Computed values

| crystal | symmetry | theory | remark | result | lab value |
|---|---|---|---|---|---|
| AgBS2O8 | P4/ncc | HSE | - | ion-clamped dielectric constant 2.69; index of refraction (n) 1.64; double refraction 0.001; below-gap reflectance 0.059; αel 11.8 Å³ per formula unit | - |
| lanthanum silver oxide (La3AgO6) | P2/m, #10 | r2SCAN + spin-orbit coupling | The undoped crystal's own electrons and holes change the coefficient by 10 μV/K or more up to 10¹⁸ per cm³ at 900 K, and the second set's often at heavier doping and lower temperature too. Those values hang on the gap, and on giving electrons and holes the same relaxation time. r2SCAN usually makes a gap too narrow. HSE06 gives these bands a gap of 2.47 eV | Seebeck coefficient along the maximum-conductivity direction at zero doping and T = 900 K -671 μV K⁻¹; S (undoped, second-best conducting axis, 900 K) -164 μV K⁻¹; undoped Seebeck coefficient along the third-best conducting direction at 900 K 683 μV K⁻¹ | - |
| ordered Mg0.5Zn0.5Te | Pmc2_1, #26 | r2SCAN and r2SCAN+rVV10 | - | index of refraction for a-polarized light 2.494; refractive index for polarisation parallel to the b-axis 2.460; refractive index for light polarized along the c axis 2.498 | - |
| Cu(IO3)2 | P21/m | r2SCAN+rVV10 and HSE06 | - | ion-clamped dielectric constant 4.21; lattice contribution to the static dielectric constant 6.58; index of refraction (n) 2.05; double refraction 0.237; below-gap reflectance 0.119; αel 15.6 Å³ per formula unit | Cu(IO3)2 (α, P21): refractive index 1.88 (single crystal, at 589 nm, least principal value) |